Calculated properties

[Boltzmann equation in the hybrid HSE06] SrCu2O2 (I41/amd, no. 141): relative coherence contribution to the lattice thermal conductivity at 300 K (BTE, HSE06) = 15.48 %, anisotropy factor κ_lat(max)/κ_lat(min) at T = 300 K from the BTE with the HSE06 hybrid functional = 1.10, lowest principal lattice thermal conductivity κ_lat at T = 300 K with the HSE06 hybrid functional = 2.21 W/m·K, mean frequency-normalised phonon linewidth at 300 K from HSE06 Boltzmann transport = 7.75 %, HSE06-BTE ⟨κl⟩ at 300 K = 2.28 W/m·K
[Boltzmann equation in the hybrid HSE06] Ba4HfO6 (R-3c, no. 167): relative coherence contribution to the lattice thermal conductivity at 300 K (BTE, HSE06) = 19.86 %, κ_lat anisotropy (most conductive over least conductive direction) at T = 300 K in HSE06 = 1.56, lowest principal lattice thermal conductivity κ_lat at T = 300 K with the HSE06 hybrid functional = 1.67 W/m·K, mean fractional phonon linewidth ⟨Γ/ω⟩ at T = 300 K from HSE06 = 3.4 %, HSE06-BTE ⟨κl⟩ at 300 K = 1.99 W/m·K
[Boltzmann equation in the hybrid HSE06] Th2S3-type Ti2O3: relative coherence contribution to the lattice thermal conductivity at 300 K (BTE, HSE06) = 2.02 %, anisotropy factor κ_lat(max)/κ_lat(min) at T = 300 K from the BTE with the HSE06 hybrid functional = 2.04, lowest principal lattice thermal conductivity κ_lat at T = 300 K with the HSE06 hybrid functional = 13.74 W/m·K, mean frequency-normalised phonon linewidth at 300 K from HSE06 Boltzmann transport = 0.63 %, HSE06-BTE ⟨κl⟩ at 300 K = 19.13 W/m·K; vs expt.: Ti2O3 (corundum type, R-3c): thermal conductivity = 4.4 W/(m K) (298 K, lattice part)
[Boltzmann equation in the hybrid HSE06] Zn2SnGeP4 (I-4, no. 82): relative coherence contribution to the lattice thermal conductivity at 300 K (BTE, HSE06) = 0.24 %, κ_lat anisotropy (most conductive over least conductive direction) at T = 300 K in HSE06 = 1.01, lowest principal lattice thermal conductivity κ_lat at T = 300 K with the HSE06 hybrid functional = 32.85 W/m·K, mean fractional phonon linewidth ⟨Γ/ω⟩ at T = 300 K from HSE06 = 0.6 %, HSE06-BTE ⟨κl⟩ at 300 K = 33.00 W/m·K
[Boltzmann equation in the hybrid HSE06] YInO3 (R-3, no. 148): relative coherence contribution to the lattice thermal conductivity at 300 K (BTE, HSE06) = 3.31 %, anisotropy factor κ_lat(max)/κ_lat(min) at T = 300 K from the BTE with the HSE06 hybrid functional = 1.07, lowest principal lattice thermal conductivity κ_lat at T = 300 K with the HSE06 hybrid functional = 10.3 W/m·K, mean frequency-normalised phonon linewidth at 300 K from HSE06 Boltzmann transport = 2.13 %, HSE06-BTE ⟨κl⟩ at 300 K = 10.82 W/m·K
[Boltzmann equation in the hybrid HSE06] zircon-type LuVO4: relative coherence contribution to the lattice thermal conductivity at 300 K (BTE, HSE06) = 4.81 %, anisotropy factor κ_lat(max)/κ_lat(min) at T = 300 K from the BTE with the HSE06 hybrid functional = 1.24, lattice thermal conductivity along the least conductive direction at 300 K (BTE, HSE06) = 5.96 W/m·K, mean frequency-normalised phonon linewidth at 300 K from HSE06 Boltzmann transport = 2.28 %, HSE06-BTE ⟨κl⟩ at 300 K = 6.44 W/m·K, HSE06 mean lattice thermal conductivity κ_lat at 300 K including boundary scattering in 20 nm grains = 3.13 W/m·K; vs expt.: thermal conductivity = 7.96 W/(m K) (zircon type, along a)
[Boltzmann equation in the hybrid HSE06] MgZn3O4 (P3m1): relative coherence contribution to the lattice thermal conductivity at 300 K (BTE, HSE06) = 0.44 %, anisotropy factor κ_lat(max)/κ_lat(min) at T = 300 K from the BTE with the HSE06 hybrid functional = 1.49, lattice thermal conductivity along the least conductive direction at 300 K (BTE, HSE06) = 29.90 W/m·K, mean frequency-normalised phonon linewidth at 300 K from HSE06 Boltzmann transport = 0.84 %, κl,avg (HSE06, T = 300 K) = 39.7 W/m·K
[Boltzmann equation in the hybrid HSE06] CaTiF5 (C2/c, no. 15): relative coherence contribution to the lattice thermal conductivity at 300 K (BTE, HSE06) = 20.25 %, mean frequency-normalised phonon linewidth at 300 K from HSE06 Boltzmann transport = 4.70 %